Computed values

r²SCAN run on Ag4CdSi2Te7 [C2] finished: mass density = 5.71 g/cc, energy relative to competing phases = 5 meV per atom, E_coh = 2.87 eV atom⁻¹
r2SCAN+rVV10 run on Li7MgCu4Ge3Si [P-43m] finished: mass density = 4.60 g/cc, energy relative to competing phases = 11 meV per atom, E_coh = 3.22 eV atom⁻¹, density of states at the Fermi level = 0.24 per eV per atom
r2SCAN+rVV10 run on Zn6(BF4)2As3F [P31m] finished: mass density = 3.68 g/cc, energy relative to competing phases = 74 meV per atom, E_coh = 3.81 eV atom⁻¹
r2SCAN+U run on vanadium tungsten oxide VWO4 [P-1] finished: mass density = 7.61 g/cc, energy relative to competing phases = 35 meV per atom
r²SCAN run on MgSn3 intermetallic [Pm-3m] finished: mass density = 6.19 g/cc, energy relative to competing phases = 183 meV per atom, E_coh = 2.76 eV atom⁻¹, density of states at the Fermi level = 0.34 per eV per atom
r²SCAN run on CdInPS [Pmn21] finished: mass density = 4.71 g/cc, energy relative to competing phases = 15 meV per atom, E_coh = 3.03 eV atom⁻¹
r2SCAN+rVV10 run on BaCu2SiTe4 [P3_121] finished: mass density = 5.65 g/cc, energy relative to competing phases = 24 meV per atom, E_coh = 3.76 eV atom⁻¹
r²SCAN run on Ca4ThIr intermetallic [I4/m] finished: mass density = 4.42 g/cc, energy relative to competing phases = 103 meV per atom, E_coh = 3.83 eV atom⁻¹
r²SCAN run on Th2SnGeTe2 [Pmm2] finished: mass density = 8.78 g/cc, energy relative to competing phases = 4 meV per atom, E_coh = 5.06 eV atom⁻¹, density of states at the Fermi level = 0.21 per eV per atom
r²SCAN run on Tb18CuAl5 intermetallic [P-62m] finished: mass density = 7.97 g/cc, density of states at the Fermi level = 0.945 per eV per atom
r²SCAN run on ZrNb7 intermetallic [P4/mmm] finished: mass density = 8.28 g/cc, energy relative to competing phases = 48 meV per atom, E_coh = 6.29 eV atom⁻¹, density of states at the Fermi level = 1.55 per eV per atom
r²SCAN run on sodium gadolinium titanium oxide NaGdTi2O6 [Cmcm] finished: mass density = 5.57 g/cc, energy relative to competing phases = 32 meV per atom, E_coh = 6.44 eV atom⁻¹
r²SCAN run on SiP (silicon phosphide) [P4_2/m] finished: mass density = 2.33 g/cc, energy relative to competing phases = 55 meV per atom, E_coh = 4.16 eV atom⁻¹ [expt.: SiP (Cmc21): density = 2.4 g/cm³ (powder)]
r2SCAN+rVV10 run on AuSbTe [P3m1] finished: mass density = 9.79 g/cc, energy relative to competing phases = 35 meV per atom, E_coh = 3.12 eV atom⁻¹, density of states at the Fermi level = 0.37 per eV per atom
r2SCAN+rVV10 run on yttrium aluminum silicide YAlSi2 [Cmcm] finished: mass density = 3.92 g/cc, E_coh = 4.85 eV atom⁻¹, density of states at the Fermi level = 0.451 per eV per atom
r²SCAN run on Bi2FeCrO6 (bismuth iron chromium oxide) [P2_1] finished: mass density = 8.60 g/cc, energy relative to competing phases = 29 meV per atom, E_coh = 4.62 eV atom⁻¹
r²SCAN run on Hf4N [Pm-3m] finished: mass density = 13.32 g/cc, energy relative to competing phases = 82 meV per atom, E_coh = 6.81 eV atom⁻¹, density of states at the Fermi level = 0.86 per eV per atom
r²SCAN run on Na6Be3(BO3)4 [R3c] finished: mass density = 2.32 g/cc, energy relative to competing phases = 42 meV per atom, E_coh = 5.52 eV atom⁻¹
r2SCAN+rVV10 run on TiSeI [P2_1/c] finished: mass density = 5.11 g/cc, energy relative to competing phases = 75 meV per atom, E_coh = 4.13 eV atom⁻¹, density of states at the Fermi level = 0.23 per eV per atom
r²SCAN run on La2Zr2O5S2 [I4/mmm] finished: mass density = 5.07 g/cc, energy relative to competing phases = -9 meV per atom, E_coh = 6.99 eV atom⁻¹
r²SCAN run on U4PdGa12 intermetallic [Im-3m] finished: mass density = 9.84 g/cc, energy relative to competing phases = -48 meV per atom, E_coh = 4.01 eV atom⁻¹, density of states at the Fermi level = 0.34 per eV per atom
r²SCAN run on CuB4As3S2 [I-4m2] finished: mass density = 4.71 g/cc, energy relative to competing phases = 87 meV per atom, E_coh = 4.50 eV atom⁻¹
r²SCAN run on Ti3TaS6 [R-3] finished: mass density = 4.84 g/cc, energy relative to competing phases = 67 meV per atom, E_coh = 5.47 eV atom⁻¹, density of states at the Fermi level = 0.53 per eV per atom
r2SCAN+U run on Mn2InO5 [Pbam] finished: mass density = 5.89 g/cc, energy relative to competing phases = 6 meV per atom